Calculations on Na3CrH6 (C2/m) (biaxially strained by -1% in the (001) plane) with DFT-PBEsol yield a threshold energy for strong absorption (10 per micrometer) of 3.303 eV, a spectral reflectance at 589 nm of 12.57 %, a n at 589 nm of 2.098, an extinction coefficient at 589 nm of 0.000, a n at 193 nm of 1.732 and an extinction coefficient at 193 nm of 1.388.
Calculations on SnIBr2 (C2/m) (biaxially strained by -3% in the (001) plane) with HSE06+D3 yield an a-axis length of 7.195 angstrom, a cell length b of 12.01 angstrom, a lattice parameter c of 8.740 angstrom, a D_calc of 3.777 g cm⁻³, an average distance from each atom to its closest neighbor of 2.515 angstrom and a minimum distance from Br to its nearest neighbors of 2.467 angstrom.
With PBEsol+DMFT, we obtain for Y3Pd2Al (P4/mmm) a calculated bandgap energy of 0.00 eV.
With SevenNet-l3i5 (machine-learned potential), we obtain for Pd6IrPt (P4/mmm) a bulk modulus of 209 GPa.